Calculated properties

* γ-CuBr in F-43m: DFT-LDA directionally averaged hole effective mass (harmonic mean) 0.331 m_0; vs experiment: hole mass 1.4 m_e (weighted average)
* stishovite (O2Si): SCAN directionally averaged hole effective mass (harmonic mean) 1.233 m_0